Within PBEsol, tetragonal LiNaS (space group P4/nmm) is found to have a magnitude ratio of negative to positive mode contributions to the CTE at 300 K (PBEsol) of 0.0 %.